BEEF-vdW run on TiCo15Al16 [No. 225] finished: density of states within about 0.4 eV of the Fermi level = 0.554 states/eV per atom, spin polarisation near the Fermi level = 19.43 %, largest spin moment on one atom = 0.347 μB
rVV10 run on TiFeO4 [No. 119] finished: density of states within about 0.4 eV of the Fermi level = 0.524 states/eV per atom, spin polarisation near the Fermi level = -60.25 %, largest spin moment on one atom = 2.329 μB
rVV10 run on Pt2PdTeSe5 [No. 8] finished: density of states within about 0.4 eV of the Fermi level = 0.350 states/eV per atom, energy of mixing from Pt2PdTe6 and Pt2PdSe6 in the P-31m structure = 6.354 meV/atom
DFT (PBEsol) run on La3NiAl5 [No. 189], Sn_Al (6-fold site), 20% Sn finished: density of states within about 0.4 eV of the Fermi level = 0.647 states/eV per atom
DFT-LDA run on Fe3Co2Pt7Ni2 [No. 123], Al_Pt (next to 8 Co and 4 Pt), 14.3% Al finished: density of states within about 0.4 eV of the Fermi level = 1.192 states/eV per atom, spin polarisation near the Fermi level = -26.79 %, net spin moment of the cell = 13.36 μB, largest spin moment on one atom = 2.748 μB
r2SCAN+SOC run on A15 Ti3Pd, Pt_Pd, 1 in 8 finished: density of states within about 0.4 eV of the Fermi level = 1.236 states/eV per atom
TASK run on RhAg7 [Fm-3m] finished: density of states within about 0.4 eV of the Fermi level = 0.370 states/eV per atom
HSE06 hybrid DFT run on TaNb2W4Mo [No. 47], Ti_Nb, 1 in 8 finished: density of states within about 0.4 eV of the Fermi level = 0.500 states/eV per atom
SG4 run on TaNb2W3C3 [P3m1], neutral W vacancy (site 1 of 3), 36-atom cell finished: density of states within about 0.4 eV of the Fermi level = 0.399 states/eV per atom
r2SCAN meta-GGA run on PdAuCu2Sn2 [No. 74] (remark: doubtful) finished: density of states within about 0.4 eV of the Fermi level = 0.334 states/eV per atom
HSE06 hybrid DFT run on TaCo [No. 194] finished: density of states within about 0.4 eV of the Fermi level = 0.846 states/eV per atom
OFR2 run on Y5TiN6 [No. 12], S_N (site 1 of 2), 1 in 18 finished: density of states within about 0.4 eV of the Fermi level = 0.211 states/eV per atom
HSE06 hybrid DFT run on Ca2Pd3GaGe4 [No. 115], Cd_Ga, 1 in 4 finished: density of states within about 0.4 eV of the Fermi level = 0.325 states/eV per atom
mBEEF run on Ni2Cu3Al5 [Cm] finished: density of states within about 0.4 eV of the Fermi level = 0.282 states/eV per atom
AM05 run on La3Ru [No. 62] finished: density of states within about 0.4 eV of the Fermi level = 1.148 states/eV per atom
rVV10 run on Al2C [No. 194], Pb_Al, 1 in 36 finished: density of states within about 0.4 eV of the Fermi level = 0.120 states/eV per atom
r2SCAN+SOC run on ScGe2 [No. 63], Ga_Ge (next to 2 Ge and 6 Sc), 1 in 36 finished: density of states within about 0.4 eV of the Fermi level = 0.400 states/eV per atom
r2SCAN+rVV10 run on Sc3Ag4Ge2 [No. 157], neutral Ag_i, 27-atom cell finished: density of states within about 0.4 eV of the Fermi level = 0.383 states/eV per atom
rMS-RPBEl run on Ti2CGe [R-3m], neutral C vacancy, 28-atom cell finished: density of states within about 0.4 eV of the Fermi level = 0.542 states/eV per atom
DFT (PBEsol) run on IrCu2O5 [No. 15], N_O (2-fold site), 1 in 30 finished: density of states within about 0.4 eV of the Fermi level = 0.673 states/eV per atom
r2SCAN+rVV10 run on NbCr4Ga [No. 216], Sn_Ga, 1 in 4 finished: density of states within about 0.4 eV of the Fermi level = 0.559 states/eV per atom
MS-PBEl run on B2 TiRu finished: density of states within about 0.4 eV of the Fermi level = 0.244 states/eV per atom
vdW-DF2 run on TiCo3 [No. 12], Hf_Ti (site 1 of 2), 1 in 9 finished: density of states within about 0.4 eV of the Fermi level = 1.551 states/eV per atom, spin polarisation near the Fermi level = -0.29 %, net spin moment of the cell = 0.175 μB, largest spin moment on one atom = 0.025 μB
vdW-DF-cx run on Ca3IrNi6B2 [No. 12], Ga_B, 1 in 6 finished: density of states within about 0.4 eV of the Fermi level = 0.573 states/eV per atom